Simulation summary

We ran PBE on a (11-20)-oriented surface of CoRhAl4 [R-3m, #166] (6.1-Å-thick slab) and found that its surface energy σ is 1.43 J/m². When a (10-10)-oriented surface of RuNi [R-3m, #166] (3.8-Å-thick slab) is calculated with SevenNet-l3i5 (machine-learned potential), the surface energy σ is 1.88 J/m². When a (11-20)-oriented surface of Ca2SbCl [P3m1, #156] (9.2-Å-thick slab) is calculated with PBE (remark: doubtful: it includes the strain energy of another functional's geometry), the surface energy σ is 0.48 J/m². We ran vdW-DF-cx on a (11-20)-oriented surface of wurtzite LiCl (5.9-Å-thick slab) and found that its surface energy σ is 0.36 J/m². When a (11-20)-oriented surface of InGaSb2 [P3m1, #156] (4.4-Å-thick slab) is calculated with AM05 (remark: doubtful: it includes the strain energy of another functional's geometry), the surface energy σ is 0.34 J/m². When a (11-20)-oriented surface of Co2AsI [P-6m2, #187] (5.4-Å-thick slab) is calculated with PBE (remark: doubtful: it includes the strain energy of another functional's geometry), the surface energy σ is 0.33 J/m². We ran PBEsol on a (11-20)-oriented surface of AgAuSSe [R3m, #160] (8.0-Å-thick slab) (remark: doubtful: it includes the strain energy of another functional's geometry) and found that its surface energy σ is 0.20 J/m². We ran PBEsol on a (11-20)-oriented surface of WC-type TaAs (6.8-Å-thick slab) and found that its surface energy σ is 2.21 J/m². When a (010)-oriented surface of Ga2AlN3 [Imm2, #44] (4.7-Å-thick slab) is calculated with PET-OMat-S (machine-learned potential), the surface energy σ is 1.82 J/m². We ran SevenNet-l3i5 (machine-learned potential) on a (010)-oriented surface of Li2Ga2Se3S [Cm, #8] (7.9-Å-thick slab) and found that its surface energy σ is 0.17 J/m². When a (11-20)-oriented surface of TaNbN [P3m1, #156] (7.8-Å-thick slab) is calculated with BLYP (remark: doubtful: it includes the strain energy of another functional's geometry), the surface energy σ is 2.17 J/m². When the (010) surface of SnGeS2 [Cm] (3.9 Å film) is calculated with WC (remark: doubtful: it includes the strain energy of another functional's geometry), the surface energy σ is 0.20 J/m². When a (11-20)-oriented surface of Sc2In [P6_3/mmc, #194] (7.6-Å-thick slab) is calculated with PET-MAD-S 1.6 (machine-learned potential), the surface energy σ is 1.29 J/m². When a (001)-oriented surface of Ta2NbSi6 [C222, #21] (6.6-Å-thick slab) is calculated with PBEsol (remark: doubtful: it includes the strain energy of another functional's geometry), the surface energy σ is 2.64 J/m². We ran MACE-MPA-0 (machine-learned potential) on a (101)-oriented surface of BaRu2P2 [I4/mmm, #139] (3.8-Å-thick slab) and found that its surface energy σ is 1.23 J/m². We ran PBE+D3(BJ) on a (0001)-oriented surface of beta-Si3N4 (5.8-Å-thick slab) (remark: doubtful: it includes the strain energy of another functional's geometry) and found that its surface energy σ is 2.95 J/m². Experiment gives Si3N4 (phase not stated) a mean surface energy of 1.8 J/m² (powder, clean, not oxidised). We ran LDA on a (11-20)-oriented surface of SnGeSb2 [R3m, #160] (4.8-Å-thick slab) and found that its surface energy σ is 0.42 J/m². We ran PBE on a (100)-oriented surface of Pb2SnSeTe2 [Imm2, #44] (4.4-Å-thick slab) (remark: doubtful: it includes the strain energy of another functional's geometry) and found that its surface energy σ is 0.23 J/m². When a (0001)-oriented surface of alpha-B (8.3-Å-thick slab) is calculated with TPSS (remark: doubtful: it includes the strain energy of another functional's geometry), the surface energy σ is 3.58 J/m². We ran PBE on a (11-20)-oriented surface of ScInN2 [P3m1, #156] (8.9-Å-thick slab) and found that its surface energy σ is 1.39 J/m². When a (100)-oriented surface of Zr6CN5 [C2/m, #12] (14.7-Å-thick slab) is calculated with PBE, the surface energy σ is 2.45 J/m². We ran PET-OMat-S (machine-learned potential) on the (010) surface of Nb2AsP [Imm2] (6.8 Å film) and found that its surface energy σ is 2.31 J/m². When the (10-10) surface of PtAu [R-3m] (6.5 Å film) is calculated with PET-OMat-S (machine-learned potential), the surface energy σ is 1.25 J/m². When a (100)-oriented surface of Co2NiSi6 [Immm, #71] (5.7-Å-thick slab) is calculated with PBE, the surface energy σ is 1.63 J/m².